Computed values

Ti2NbVPt12 (I4/mmm); mBEEF (remark: doubtful: the cell isn't fully relaxed); net spin moment 0.15 μB per atom
Cs2RuCl6(110) surface (Fm-3m, no. 225), d_slab = 3.6 Å; DFT (r2SCAN); net spin moment 0.22 μB per atom